{"compound": "Br₃CsI₃KS", "space_group": "R3m, rhombohedral", "method": "r2SCAN", "remark": "doubtful: it includes the strain energy of another functional's geometry", "energy of mixing from K2SBr3I3 and Cs2SBr3I3 in the R3m structure [meV/atom]": 2.498}